First-principles data

| crystal | space group | system | method | remark | mean electron mass [m_e] | observed |
|---|---|---|---|---|---|---|
| Ga4AlP2As3 | Imm2, no. 44 | +2.4% biaxial strain parallel to (010), zero out-of-plane strain | PBEsol | - | 0.05 | - |
| BaHfPb2O6 | P4mm | - | optPBE-vdW | - | 0.20 | - |
| thiourea (CH4N2S) | Pnma, no. 62 | under an applied pressure of 2 GPa | SG4 | - | 1.36 | - |
| Rb2AuBi | Cmcm | - | WC | - | 0.20 | - |
| Mg3STe2 | Imm2, no. 44 | - | EV93 | - | 0.26 | - |
| C12H16Cl4N2O6Pt | P-1, no. 2 | under an applied pressure of 8 GPa | LDA | - | 0.90 | - |
| MgZn5Se2Te4 | P3m1 | +2.4% biaxial strain in the (0001) plane, other dimensions held | PBEsol | - | 0.10 | - |
| MgZrO3 | P4mm, no. 99 | - | r2SCAN | - | 0.46 | - |
| HfS3 | P21/m | +1.5% uniaxial strain along [100] | LDA | - | 0.57 | - |
| InSbP2O8 | C2/m | - | PBEsol | - | 0.57 | - |
| PbHfSiO5 | C2/c, no. 15 | lattice parameters set to CaHfSiO5 values | PBEsol | - | 1.09 | - |
| eriochalcite (H4CuO2Cl2) | - | - | rev-vdW-DF2 | doubtful | 2.87 | - |
| LiAgC2 | P-6m2, no. 187 | biaxially strained by +1.5% in the (0001) plane | r2SCAN | - | 0.34 | - |
| C5H13Cl3N2Mg | P2_1, no. 4 | - | HLE17 | - | 1.19 | - |
| Rb5CuO2Te | P4/mmm, no. 123 | - | r2SCAN | - | 0.61 | - |
| S2As2O9 | P21/c | at 2 GPa | r²SCAN+D3(BJ)+SOC | doubtful: the result may have an error that comes from the set-up or the analysis | 1.77 | - |
| MgIn2Te4 | Ama2, no. 40 | - | v2-sregTM | - | 0.15 | - |
| Li3TaNb2Co3Al3 | Cc | - | r2SCAN | doubtful: the gap is so narrow that the bands may be inverted | 1.89 | - |
| BaAgNaSe2 | Cmme | - | PBEsol | - | 0.15 | - |
| AgLiWO4 | I-4, no. 82 | - | HSE06 | - | 0.70 | - |
| α-SnS | - | - | LAK | - | 0.30 | electron mass = 0.45 m_e (density-of-states, approximate) |
| Ca2BiNbO6 | C2/m, no. 12 | ε_[010] = -3%, uniaxial | HSE06 | doubtful | 0.48 | - |
| Cu4Cl2IBr | I-4 | - | r2SCAN | - | 0.22 | - |
| marcasite FeS2 | - | +2.4% [010] uniaxial strain, lateral dimensions fixed | PBEsol | - | 1.47 | - |
| ScCsSe2O8 | P-3m1, no. 164 | - | PBEsol | - | 0.63 | - |
| Rb2TeBr2Cl2I2 | C2/m, no. 12 | ε_[010] = -3%, uniaxial | HSE06 | doubtful | 0.55 | - |
| Li7NbO6 | R3, no. 146 | +2% biaxial strain parallel to (11-20), zero out-of-plane strain | r2SCAN | doubtful | 2.97 | - |
| C14H8S2 | P21/c | - | SCC-DFTB+LJ (tight binding) | - | 6.41 | - |
| C7H4NiO2S7 | C2/c | at 4 GPa | TASK | - | 2.70 | - |
| Mg7S5Se2 | R-3m | -1.6% biaxial strain in the (0001) plane | mBJ | - | 0.37 | - |
| Cs2KMoCl6 | Fm-3m, no. 225 | - | PBEsol | doubtful | 1.79 | - |
| C14H12Br4 | P-1, no. 2 | - | HSE06+D3 | - | 1.10 | - |